Within rev-vdW-DF2, the band of the O-H stretch of weakly hydrogen-bonded OH bonded to Si (one mode per cell) at the reacting site after the step O-H* + HfCl4 → O-HfCl3* + HCl on OH-modified Si(111) with one Si–OH bond at every surface Si atom (1.2 nm² supercell) (remark: not checked against measurements; an idealized termination; the product may have lower forms) is found to have an infrared intensity I_⊥ (per cell, field perpendicular to the surface plane) of 130 km/mol.
Within HSE06 ΔSCF on r2SCAN+rVV10 geometries, a surface Hf atom (bonded to 6 O, and to Cl of the adsorbate; 1.4 Å below the adsorbate-free surface's top heavy atom; Hf-O 2.10 to 2.19 Å, Hf-adsorbate Cl 2.67 Å) beside the adsorbed product of the step SiCl3* → SiCl2* + Cl* (earlier: Si2Cl6 dissociates at its bond to SiCl3; SiCl3 = trichlorosilyl) on clean monoclinic HfO2(-111) slab (θ = 0.76 nm⁻²) (remark: its lab check passed, but had no case like this; the product may have lower forms; less sure for a transition metal in a compound) is found to have a binding energy offset of the hafnium 4f7/2 photoemission peak from the substrate's own peak of 0.51 eV.
The carbon-nitrogen pair (C_Si–N_O) in α-quartz silicon dioxide (lowest formation energy configuration for each q) was studied in HSE06 hybrid DFT (remark: not checked against measurements), where its relaxation volume of the defect with charge -1, electron chemical potential at the VBM equals -26.8 Å3, its relaxation volume of the defect with charge -1, electron chemical potential at the CBM equals -43.6 Å3, its sensitivity of the defect formation energy to biaxial tensile strain in the (001) plane, charge state -1, electron chemical potential at the VBM equals 88 meV/%, its lowest slope of formation energy vs. tensile strain among defect orientations, uniaxial stress along [100], charge -1, Fermi level at the valence band maximum equals 18 meV/% and its max. dE_f/dε over orientations (uniaxial stress ∥ [100], tensile ε > 0, q = -1, E_F = E_VBM) equals 55 meV/%.
Within r2SCAN meta-GGA, a Ga atom (with a share of the trapped electrons; neighbours O at 1.91, 1.95 and 1.95 Å; nearest metal Ga at 2.48 Å; 4.45 Å from the defect) at an O vacancy holding one H (charge -1; as H on metal; the missing O was bonded to 1 In and 3 Ga; nearest metals Ga at 1.8 Å, Ga at 2.0 Å, In at 2.5 Å, Ga at 2.5 Å and Ga at 3.1 Å) in amorphous In-Ga-Zn-O (In:Ga:Zn = 1:4:1) (remark: not checked against measurements; a learned potential made the glass; metals trap two of the electrons, and in HSE06 such forms are almost never as stable as charge +1; without the cell's charged background, about 0.2 eV higher per unit of positive charge; with the core hole its sign may differ) is found to have a Ga 1s binding energy shift without final-state effects, relative to the Ga average in the defect-free film of -0.20 eV and an initial-state Ga 1s core-level shift (CLS) from the same atom's binding energy in the pristine structure of -0.59 eV.
Within r2SCAN on r2SCAN+rVV10 geometries, a surface Cu atom (bonded to 9 Cu, and to As of the adsorbate; 0.1 Å above the adsorbate-free surface's top heavy atom) beside intact adsorbed As(NMe2)3 on uncovered (111) face of copper (θ = 1.14 nm⁻²) is found to have a Bader atomic charge q(Cu) in the electronic ground state of -0.02 e and a q_Bader(Cu) with the core hole (hole charge included) of 0.48 e.
A chromium-on-titanium substitution (Cr_Ti) in rutile titania (total magnetic moment 2 μB for q = 0 and 3 μB for q = -1) was studied in DD-r2SCAN (remark: depends on the cell's size), where its mass-weighted lattice relaxation ΔQ between the 0 and -1 charge states equals 3.12 amu^½ Å and its largest shift in atomic position between the relaxed 0 and -1 charge states equals 0.16 Å.
gaseous CuCp(CO) (name: carbonyl(cyclopentadienyl)copper) was studied in binary-encounter-Bethe (BEB) theory on G0W0 levels//ωB97X-D3(BJ) (remark: not checked against measurements), where its Maxwell-averaged electron ionisation rate coefficient ⟨σv⟩ at T_e = 2 eV equals 7.6e-16 m³/s, its Maxwell-averaged electron ionisation rate coefficient ⟨σv⟩ at T_e = 3 eV equals 4.7e-15 m³/s, its Maxwell-averaged electron ionisation rate coefficient ⟨σv⟩ at T_e = 5 eV equals 2.6e-14 m³/s and its Maxwell-averaged electron ionisation rate coefficient ⟨σv⟩ at T_e = 10 eV equals 1.2e-13 m³/s.
A Zn atom (with a share of the trapped electrons; neighbours O at 1.92, 2.03 and 2.09 Å; nearest metal Zn at 2.58 Å; 1.6 Å from the defect) at an O vacancy (charge 0; the missing O was bonded to 3 In and 2 Zn; nearest metals Zn at 1.6 Å, In at 1.9 Å, In at 2.4 Å, Zn at 2.4 Å and In at 2.7 Å) in amorphous In-Zn oxide (In:Zn = 1:2) was studied in r2SCAN meta-GGA (remark: a learned potential made the glass; includes a lasting rearrangement of the glass), where its gain ΔN_s in sphere-integrated s-state occupation, referenced to the same atom in the defect-free system equals 0.07.
a shorted capacitor of polar (Pca21) HfO2 (001) between Ti-ended TiN(111) electrodes (8 cation planes thick, rock-salt TiN strained to fit the film, abrupt single-domain model, polarization counted from cubic fluorite, with 1/2 O added and 1/2 H added for each outermost cation at its top interface, polarized away from the top interface, planes counted from the interface that the polarization points away from) was studied in r2SCAN+rVV10 (remark: not checked against measurements), where its average Bader charge of the cations in cation plane 1 equals 2.59 e, its average Bader charge of the cations in cation plane 2 equals 2.65 e, its average Bader charge of the cations in cation plane 3 equals 2.65 e, its average Bader charge of the cations in cation plane 4 equals 2.65 e, its average Bader charge of the cations in cation plane 5 equals 2.66 e and its average Bader charge of the cations in cation plane 6 equals 2.65 e.
Within r2SCAN+rVV10//rev-vdW-DF2, the elementary step *CH3CH2I → *CH2CH2I + *H on Rh(111) in the presence of 1.9 adsorbed MeCp per nm² (1.57 nm² surface supercell) (remark: the same calculation in rev-vdW-DF2 missed its lab check on clean surfaces' barriers; only an estimate, as no saddle converged; the slab's lower magnetic state isn't used; a reactant or product has no intact minimum; further bonds break past the saddle) is found to have a forward activation barrier from the adsorbed reactant of 0.89 eV.
Within r2SCAN meta-GGA, the magnesium-phosphorus pair (Mg_Si–P_C) in 4H-carborundum (4H polytype, charge -1, C3v symmetry, local vibrational mode: the 5th highest of 5, mostly of atoms other than the defect's Mg, in a phonon gap) (remark: its lab check passed, but had no case like this) is found to have a harmonic vibrational frequency of 688 cm-1.
The cadmium-vacancy pair (Cd_Ga–V_Ga) in gallium(III) nitride (total magnetic moment 2 μB for q = -2 and 1 μB for q = -3) was studied in r2SCAN meta-GGA (remark: the pair isn't bound at some charges; such barriers missed their lab check, and real ones can be far lower), where its E_b (Marcus), electron capture, q = -2 equals 0.06 eV and its activation barrier for capture of a hole at charge -3, Marcus model equals 0.98 eV.
Within HSE06 (partly with r2SCAN force constants) + T-matrix and Boltzmann transport, Co on B's site in BN [F-43m] (neutral, 2 unpaired electrons, 1e20 defects/cm³) (remark: the same calculation in r2SCAN missed its lab check; leaves out scattering by the defect's spin or reorientation; rough, as its electronic state depends on the k-points; the force constants are rough) is found to have a 300 K lattice thermal conductivity with phonon MFPs boundary-limited to 20 nm of 53.6 W m-1 K-1, a 300 K lattice thermal conductivity with phonon MFPs boundary-limited to 100 nm of 116 W m-1 K-1 and a 300 K lattice thermal conductivity with phonon MFPs boundary-limited to 1000 nm of 175 W m-1 K-1.
A copper-on-hafnium substitution (Cu_Hf) in hafnon (hafnium orthosilicate) (under the most favourable growth conditions for the dopant, Δμ_Cu = -0.47 eV and Δμ_Hf = -9.45 eV relative to the elemental phases) was studied in r2SCAN with HSE06 band edges (remark: not checked against measurements), where its defect formation energy at the valence band maximum (q = +1) equals 4.25 eV, its defect formation energy at the valence band maximum (q = -1) equals 6.06 eV, its defect formation energy at the valence band maximum (q = -2) equals 8.19 eV and its midgap formation energy equals 0.95 eV.
the reaction IrCp(CO)2* + O* → Ir(CO)2* + cyclo[CH(O)CHCHCHCH]* on Ir(100) was studied in harmonic transition-state theory on r2SCAN+rVV10//rev-vdW-DF2 (remark: the same calculation in rev-vdW-DF2 missed its lab check on barriers; a much lower path may exist), where its log10 of the backward rate constant in site⁻¹ s⁻¹ at 300 °C and unit coverages equals -0.2.
An O atom (bonded to 2 In and 1 Ga at 1.83 to 2.33 Å) in amorphous In-Ga-Zn oxide (In:Ga:Zn = 2:3:1) (defect-free, quenched sample 4) was studied in LAK on r2SCAN geometries (remark: such values missed their lab check; a learned potential made the glass), where its electric quadrupole coupling constant C_Q of the O-17 nucleus equals 4.18 MHz.
Si-on-C substitution near the interface of a nitrided SiO2 layer on 4H-SiC(11-20) (3.8 Å past interface 2 into 4H-SiC, position bonded to 4 silicon atoms) was studied in r2SCAN meta-GGA (remark: one site in one model; one charge is only metastable; the same calculation in HSE06 missed its lab check), where its E_t − E_v (+2/+1), 4H-SiC equals -0.35 eV.
A C atom (in C6H18HfN3; bonded to 3 H and N; C-N 1.47 Å; one of 5 alike) of the adsorbed product of the step Hf(NMe2)4 → Hf(NMe2)3* + NMe2* on uncovered (110) face of tantalum (θ = 0.81 nm⁻²) was studied in RPBE ΔSCF on r2SCAN+rVV10 geometries (remark: its lab check passed, but had no case like this; the product may have lower forms), where its C 1s BE (vs. E_F, one-point calibration to experiment) equals 285.64 eV.
F2 adsorbed on hydroxylated bixbyite In2O3(111), with 3.4 bridging OH per nm² (coverage 0.56 per nm², intact) was studied in ωB97M-V//r2SCAN+rVV10 (remark: not checked against measurements; partly dissociated, with a bond stretched by over 18%; at best metastable, as a reacted form is lower in r2SCAN+rVV10), where its ΔE_ads (negative means binding) equals 0.33 eV.
A silver-on-titanium substitution (Ag_Ti) in antiferrodistortive strontium titanium oxide (charge +1, atom: Ag with 6 O at 1.98 Å, part of the defect) was studied in r2SCAN ΔSCF (remark: such values missed their lab check, which had only other elements; metastable, as the same atoms form a lower defect), where its initial-state contribution to the Ag 3d core-level shift relative to substitutional Ag on the Ti site in charge state -3 equals 7.48 eV.
Within DFT-LDA, zinc blende AlN co-doped with 4.17% Sr and 4.17% Ti on the cation sites (zero stress, one Al44Sr2Ti2N48 special quasirandom structure (SQS)) (remark: not checked against measurements) is found to have a lattice parameter a of 4.395 Å.
Reacted Hf(MeCp)2Me(OMe) (split into C13H17HfO (on O) and CH3 (on Ru)) on Ru(0001)-(2×2) with 0.25 ML of O in hcp sites (θ = 0.57 nm⁻²) was studied in r2SCAN on r2SCAN+rVV10 geometries (remark: other products may be lower), where its WF after adsorption equals 4.03 eV.
Mg,Ta:HfO2, orthorhombic Pbcn, 6.25% Mg + 12.5% Ta on cation sites (zero stress, one Hf26Ta4Mg2O64 special quasirandom structure (SQS)) was studied in DFT-LDA (remark: not checked against measurements), where its calculated band gap (counting any defect levels) equals 3.96 eV.
One Xe atom in amorphous GeS2 (at one cell's bottleneck, centred 2.59 Å from the nearest atom of the undisturbed glass, closest contact Xe to S 3.30 Å) was studied in rev-vdW-DF2 on r2SCAN+rVV10 geometries (remark: not checked against measurements; a learned potential made the glass; the top is approximate, as no saddle converged), where its percolation barrier for permeation through the glass, measured from the free gas equals 0.77 eV and its overall diffusion barrier along the optimal minimum-energy path (MEP) through the glass, referenced to the lowest-energy site equals 0.76 eV.